Compound  Case  Theory  Remark  Hf 4f7/2 chemical shift referenced to the substrate's own Hf 4f7/2 line [eV]
am-HfO2 with a surface OH concentration of 6.7 per nm²  Hf atom (bonded to 4 I, and to 2 O of the surface) of intact adsorbed HfI4, coverage 0.84 per nm²  PBEsol ΔSCF on r2SCAN+rVV10 geometries  its lab check passed, but had no case like this; one small patch, and a learned potential made the glass; less sure for a transition metal in a compound  0.79